Calculated properties

| Crystal | Case | Functional | Remark | Equilibrium defect charge state across the full band gap of GaN [e] |
|---|---|---|---|---|
| O vacancy with added F near the interface of SiO2 on the polar faces of GaN | 1.4 Å into amorphous SiO2 from interface 2 (N face, (000-1), of GaN) | DFT-HSE06 | one site in one model; shallow levels aren't counted | 1 |
| Mg on Ga's site with added H near the interface of Si3N4 on the polar faces of GaN | Si3N4/GaN interface 1, gallium-polar (0001) orientation of the GaN, 0.9 Å into the GaN | HISS | one site in one model; shallow levels aren't counted; its depth differs with its charge | 0.00 |
| O substituting for N near the interface of Al2O3 on GaN(0001) | Al2O3/GaN interface 1, gallium-polar (0001) orientation of the GaN, 4.1 Å into the GaN | DFT-HSE06 | one site in one model; shallow levels aren't counted | 1 |